initially clean W(110) surface with O at a coverage of 10.6 × 10¹⁴ cm⁻², recoil ejection of W from the surface, kick along the outward normal to W, 10 W-W and 3 W-O bonds to the surface, 1.16 Å below the highest atom, 0.85 nm² cell at 0 K, one trajectory at 17.97 eV recoil
functional: r2SCAN molecular dynamics
spin moment inside the atomic spheres of the tungsten at 13.65 fs: 0.00 μ_B
spin moment inside the atomic spheres of the tungsten at 25.17 fs: 0.78 μ_B
spin moment inside the atomic spheres of the tungsten at 39.76 fs: 1.17 μ_B
spin moment inside the atomic spheres of the tungsten at 52.59 fs: 0.40 μ_B
spin moment inside the atomic spheres of the tungsten at 69.16 fs: 1.39 μ_B
spin moment inside the atomic spheres of the tungsten at 86.98 fs: 2.97 μ_B